First-principles data

amorphous InGaZnO₄ quenched at 3 K/ps, Zn atom (neighbours O at 1.97, 2.00, 2.03 and 2.06 Å; nearest metal Zn at 2.78 Å), no defects, quench #4; HSE06 ΔSCF on r2SCAN geometries (remark: not checked against measurements; a learned potential made the glass); core-level Zn 2p binding-energy shift (relative to its element's mean in the defect-free film): 0.30 eV